{"formula": "BaO₆PdTe", "sg": "P312, trigonal", "case": "tellurium self-interstitial (Teᵢ)", "xc": "r2SCAN with HSE06 band edges", "remark": "further charges may be stable", "unpaired electrons (charge +4)": 0.00, "unpaired electrons (charge +3)": 1, "unpaired electrons (charge +2)": 0.00, "unpaired electrons (charge +1)": 1, "unpaired electrons (charge 0)": 0.00}
{"formula": "8H-zinc(II) sulfide", "case": "copper substitutional on zinc (Cu_Zn), 2b site (1/3, 2/3, 0.12)", "xc": "r2SCAN with HSE06 band edges", "unpaired electrons (charge +1)": 0.00, "unpaired electrons (charge 0)": 1, "unpaired electrons (charge -1)": 0.00}
{"formula": "21R-silicon carbide", "sg": "R3m, rhombohedral", "case": "boron substitutional on carbon (B_C), Wyckoff position 3a (0, 0, 0.04)", "xc": "r2SCAN with HSE06 band edges", "unpaired electrons (charge +1)": 0.00, "unpaired electrons (charge 0)": 1, "unpaired electrons (charge -1)": 0.00}
{"formula": "AgTaO3", "sg": "R-3c", "case": "Ti on Ta's site", "xc": "r2SCAN with HSE06 band edges", "remark": "further charges may be stable", "unpaired electrons (charge -1)": 0.00, "unpaired electrons (charge -2)": 1}
{"formula": "MgHgSe2", "sg": "P3m1", "case": "interstitial Se", "xc": "r2SCAN+rVV10 with HSE06 band edges", "unpaired electrons (charge +2)": 0.00, "unpaired electrons (charge +1)": 1, "unpaired electrons (charge 0)": 0.00}
{"formula": "Cu(C₄H₄N₂)(SCN)", "sg": "P2₁, monoclinic", "case": "hydrogen monovacancy (V_H), Wyckoff position 2a (0.38, 0.57, 0.39)", "xc": "r2SCAN+rVV10 with HSE06 band edges", "unpaired electrons (charge 0)": 1, "unpaired electrons (charge -1)": 0.00}
{"formula": "Sr3GeO5", "sg": "P4/ncc", "case": "Cl on O's site, site 4c at 0.25 0.25 0.21", "xc": "r2SCAN with HSE06 band edges", "unpaired electrons (charge +1)": 0.00, "unpaired electrons (charge 0)": 1, "unpaired electrons (charge -1)": 0.00}
{"formula": "zinc rhodium fluoride (ZnRhF₅)", "sg": "C2/c, monoclinic", "case": "fluorine monovacancy (V_F), 4e Wyckoff site, (x, y, z) = (0, 0.12, 0.25)", "xc": "r2SCAN with HSE06 band edges", "unpaired electrons (charge +1)": 0.00, "unpaired electrons (charge 0)": 1, "unpaired electrons (charge -1)": 0.00}
{"formula": "Cd₂HgSSe₂", "sg": "Cmc2₁, orthorhombic", "case": "nitrogen substitutional on sulfur (N_S)", "xc": "r2SCAN+rVV10 with HSE06 band edges", "unpaired electrons (charge 0)": 1, "unpaired electrons (charge -1)": 0.00}
{"formula": "Li2Mg2(SO4)3", "sg": "Pbcn", "case": "F on O's site, site 8d at 0.06 0.45 0.64", "xc": "r2SCAN with HSE06 band edges", "unpaired electrons (charge +1)": 0.00, "unpaired electrons (charge 0)": 1, "unpaired electrons (charge -1)": 0.00}
{"formula": "cubic BZO", "case": "barium monovacancy (V_Ba)", "xc": "r2SCAN with HSE06 band edges", "unpaired electrons (charge +2)": 0.00, "unpaired electrons (charge +1)": 1, "unpaired electrons (charge 0)": 0.00, "unpaired electrons (charge -1)": 1, "unpaired electrons (charge -2)": 0.00}
{"formula": "Al2O3", "sg": "Pbcn", "case": "interstitial Al", "xc": "r2SCAN with HSE06 band edges", "remark": "further charges may be stable", "unpaired electrons (charge +3)": 0.00, "unpaired electrons (charge +2)": 1, "unpaired electrons (charge +1)": 0.00}
{"formula": "scandium indium oxide (ScInO₃)", "sg": "R-3, rhombohedral", "case": "zirconium substitutional on scandium (Zr_Sc)", "xc": "r2SCAN with HSE06 band edges", "remark": "further charges may be stable", "unpaired electrons (charge +1)": 0.00, "unpaired electrons (charge 0)": 1}
{"formula": "rubidium samarium oxide (RbSmO₂)", "sg": "R-3m, rhombohedral", "case": "rubidium monovacancy (V_Rb)", "xc": "r2SCAN with HSE06 band edges", "remark": "further charges may be stable", "unpaired electrons (charge 0)": 1, "unpaired electrons (charge -1)": 0.00}
{"formula": "BaCaGa4O8", "sg": "Imm2", "case": "La on Ba's site", "xc": "r2SCAN with HSE06 band edges", "remark": "further charges may be stable", "unpaired electrons (charge +1)": 0.00, "unpaired electrons (charge 0)": 1}
{"formula": "CuGa2AsTe2", "sg": "I-4m2", "case": "Cu on Ga's site", "xc": "r2SCAN+rVV10 with HSE06 band edges", "remark": "further charges may be stable", "unpaired electrons (charge 0)": 0.00, "unpaired electrons (charge -1)": 1, "unpaired electrons (charge -2)": 0.00}